{"formula": "the aqueous conversion of [TiO(H2PO4)(H2O)4]⁺ (distorted octahedral, singlet, ligand bound by 1 phosphoryl O, protonated at phosphoryl O ×2) to [TiO(H2PO4)(H2O)3]⁺ (square pyramidal, singlet, ligand bound by 1 phosphoryl O, protonated at phosphoryl O ×2)", "case": "balanced by liquid water; ligand, in any protonation state: phosphate", "xc": "LC-ωPBE-D3(BJ)/SMD//B3LYP-D4 with no outer waters", "remark": "not checked against measurements", "ΔG°(25 °C) [kJ/mol]": 3.8}
{"formula": "Ni in place of one Si atom 3.5 Å below the Ni-terminated δ-Ni2Si(100) surface", "case": "axes b < a < c", "xc": "BEEF-vdW on rescaled rev-vdW-DF2 geometries", "remark": "the same calculation in rev-vdW-DF2 missed its lab check on pure metals; the clean slab may be magnetic", "energy of substituting an atom from ferromagnetic solid nickel for silicon, with the removed atom going to solid silicon [eV]": 1.72}